When rhombohedral Re₄Tc (R3̄m) is calculated with time-dependent LDA, the main peak position of the TDDFT energy-loss function is 28.5 eV.
We ran time-dependent r2SCAN on tetragonal Re₈RuAl₂Si₃ (P4mm) and found that its main peak position of the TDDFT energy-loss function is 26.1 eV.
We ran time-dependent r2SCAN on rhombohedral Li₂Al₃O₄N (R3̄m) and found that its main peak position of the TDDFT energy-loss function is 25.0 eV.
We ran time-dependent LDA on orthorhombic Re₃B (Cmcm) and found that its main peak position of the TDDFT energy-loss function is 28.9 eV.
We ran time-dependent r2SCAN on cubic Ir₃PtBe₄ (Im3̄m) and found that its main peak position of the TDDFT energy-loss function is 26.8 eV.
When rocksalt MgO is calculated with time-dependent LDA, the main peak position of the TDDFT energy-loss function is 22.8 eV.
When orthorhombic LiMg₂AlO₄ (Cmmm) is calculated with time-dependent LDA, the main peak position of the TDDFT energy-loss function is 23.4 eV.
When monoclinic LiAlCl₄ (P2/c) is calculated with time-dependent LDA, the main peak position of the TDDFT energy-loss function is 21.5 eV.
We ran time-dependent LDA on rhombohedral LiICl₆ (R3̄) and found that its main peak position of the TDDFT energy-loss function is 21.1 eV.
We ran time-dependent LDA on tetragonal LiRaCl₃ (P4/mbm) and found that its main peak position of the TDDFT energy-loss function is 23.1 eV.
When Li2MgSiS4 (Pc) is calculated with time-dependent r2SCAN, the main peak position of the TDDFT energy-loss function is 18.0 eV.
When W2TcAlSi5 (Fmm2) is calculated with time-dependent LDA, the main peak position of the TDDFT energy-loss function is 21.6 eV.